Computed values

At the r²SCAN+rVV10 level, the reaction Al(CH3)3(g) → Al(CH3)2* + CH3* (dissociative adsorption; Al(CH3)2 goes to the P atom and CH3 to the In atom) at two bonded surface atoms (bare In and bare P) on bare (110) face of InP (cell area 1.47 nm²) shows a saddle-point distance R(Al···P) of the bond formed in the reaction of 2.34 Å, a saddle-point distance R(C···In) of the bond formed in the reaction of 2.22 Å and a TS bond length of the scissile Al-C bond of 2.77 Å.